La8FeSn2 [C2/m]
functional: r2SCAN meta-GGA
electrons per atom (filled shells, La 5d): 2.3
band centre from the Fermi level (filled shells, La 5d): -1.40 eV
electrons per atom (filled shells, La 4f): 0.2
band centre from the Fermi level (filled shells, La 4f): -1.04 eV
electrons per atom (filled shells, Fe 3d): 6.8
band centre from the Fermi level (filled shells, Fe 3d): -1.75 eV

TiPt4Zn2Ga [P4/mmm, tetragonal]
functional: r2SCAN meta-GGA
unscreened plasma energy of free electrons: 5.24 eV
least unscreened plasma energy over polarisations: 1.37 eV
lowest plasmon: 13.42 eV
sunlight absorbed by an opaque piece: 42 %
daylight through a 10 nm film: 23 %
width of hyperbolic range: 0.29 eV

Ba3PdZn3 [C2/m, monoclinic]
functional: r2SCAN meta-GGA
field gradient Vzz (Pd): -6.34 ×10²¹ V/m²
field gradient's asymmetry (Pd): 0.84
quadrupole coupling size (Pd): 101 MHz
highest NQR line (Pd): 27.5 MHz

TlCr(SeO4)2 [P-3]
functional: r2SCAN meta-GGA
formation energy: -1.12 eV/atom

V3Ga2N [P4132, cubic]
functional: r2SCAN meta-GGA
electrons per atom (filled shells, V 3d): 3.9
band centre from the Fermi level (filled shells, V 3d): -2.29 eV
electrons per atom (filled shells, Ga 4s): 1.0
band centre from the Fermi level (filled shells, Ga 4s): -8.46 eV
electrons per atom (filled shells, Ga 4p): 2.4
band centre from the Fermi level (filled shells, Ga 4p): -4.32 eV

LaPu2N4 [Cmc21]
functional: r2SCAN meta-GGA
effective density of valence states at 300 K: 3e+20 per cm³
distance to the next valence band of its spin: 0.00 eV
distance to the valence top of the other spin: 0.51 eV

Sc20O19 [I4/m]
functional: r2SCAN meta-GGA
plasma frequency: 3.14 eV
rms Fermi velocity: 3.24 ×10⁵ m/s
resistivity times mean free path: 18.0 ×10⁻¹⁶ Ω m²
lowest plasma frequency: 3.03 eV
highest plasma frequency: 3.34 eV
resistivity times mean free path along best axis: 16.7 ×10⁻¹⁶ Ω m²

HfRhPt2 [P4/mmm]
functional: r2SCAN meta-GGA
remark: metallic, and in good metals electrons carry most of the heat
bulk over shear modulus: 2.06
longitudinal sound speed: 4.81 km/s
transverse sound speed: 2.61 km/s
mean sound speed: 2.91 km/s
Debye temperature: 347 K
minimum lattice thermal conductivity: 0.89 W/(m K)